Calculated properties

Ti2NbRu6Al3 (C2/m) | optB88-vdW | density of states within about 0.4 eV of the Fermi energy: 0.687 states/eV per atom
AsC<sub>2</sub>SbTa<sub>4</sub> (P-6m2) | r²SCAN | density of states within about 0.4 eV of the Fermi energy: 0.351 states/eV per atom